First-principles data

We ran rVV10 on a neutral sulfur-site vacancy (VS) (site 1 of 3) in ordered ZrS1.5Te0.5 (C2/m, no. 12) (36-atom cell, μi = μi(pure element)) and found that its formation energy is 3.6 eV.
When Cu2CaSiTe4 (Fmm2) is calculated with r2SCAN meta-GGA, the V/N is 30 Å³/atom.
We ran MS1 on platinum on the tin site (PtSn) in Sb2SnTe4 (R-3m, no. 166) (1 in every 4 substituted) (remark: doubtful: it includes the strain energy of another functional's geometry) and found that its ΔE_sub is 0.9 eV.
We ran PBEsol+DMFT on a Co3Mn4Ni(110) slab (P4/mmm, no. 123) (6.0 Å thin film) and found that its largest lasting magnetic moment of any d shell in the paramagnetic regime is 3.740 μB and its max. instantaneous d moment is 3.853 μB.
We ran PET-OMat-S+D3(BJ) (machine-learned potential) on a neutral In vacancy (site 2 of 8) in In8Se7S (P3m1) (48-atom cell, from the pure elements) and found that its formation energy is 2.3 eV.
When CSnY3 (R-3m, no. 166) is calculated with HSE06 hybrid DFT, the electronic density of states near the Fermi level (within about 0.4 eV) is 0.378 states/eV per atom.
When a freestanding sheet of S4Sb6Se2Te3 (Cm, no. 8) (1 layer thick) is calculated with DFT-LDA, the theoretical smallest direct gap is 0.726 eV.
When a neutral oxygen-site vacancy (VO) in NiO6SrTe (P312, no. 149) (27-atom supercell) is calculated with r2SCAN meta-GGA, the M_tot per cell is 2 μB and the largest single-site spin moment (m_max) is 0.862 μB.
When AsF6K (C2/m, no. 12) is calculated with HSE06 hybrid DFT, the ΔEf is -2.5 eV atom⁻¹.
We ran r2SCAN meta-GGA on a BaIn5Y4(110) slab (P4/mmm, no. 123) (5.3 Å thin film) and found that its average nearest-neighbor distance is 3.243 Å, its slab thickness d between the centres of the outermost atoms is 3.518 Å and its minimum atomic pair distance r_min is 3.139 Å.
When In substituting for Ni (site 2 of 2) in Ni3V2O8 (Cmce) (1 in 6) is calculated with PBEsol+DMFT, the largest lasting magnetic moment of any d shell in the paramagnetic regime is 1.842 μB and the max. instantaneous d moment is 1.891 μB.
We ran DFT-LDA on an AuCu4(110) slab (I4/m, no. 87) (4.1 Å thin film) and found that its theoretical VBM–CBM gap is 0.0 eV.